Simulation summary

| crystal | symmetry | theory | formation energy from the elements [eV per atom] |
|---|---|---|---|
| hexagonal YRh3Al2 | P6/mmm | HSE06 | -1.11 |